## a-Al₂O₃ (7.2 OH/nm²), N atom (in C16H41N4Ta; bonded to H, 2 C and Ta; donating an H bond to O) of reacted Ta(NtBu)(NEt2)3 (turned into C16H41N4Ta (with H2 from the slab, on O)), coverage 0.45 × 10¹⁴ cm⁻²
HSE06 ΔSCF on r2SCAN+rVV10 geometries results
remark: not checked against measurements; one small patch, and a learned potential made the glass; the surface is metastable, as it has a lower form; other products may be lower
core-level N 1s binding-energy shift relative to N bonded to 2 C and Ta in gaseous Ta(NtBu)(NEt2)3: 1.46 eV

## fluorinated wurtzite ZnO(101̄0) (F coverage 11.9 nm⁻²), N atom (bonded to 2 C and Si) of intact adsorbed SiMe2(NMe2)2, coverage 0.75 × 10¹⁴ cm⁻²
HSE06 ΔSCF on r2SCAN+rVV10 geometries results
remark: not checked against measurements; the surface is metastable, as it has a lower form; a bond of the surface opens
N 1s BE shift referenced to N attached to 2 C and one Si in BDMADMS vapor: 1.64 eV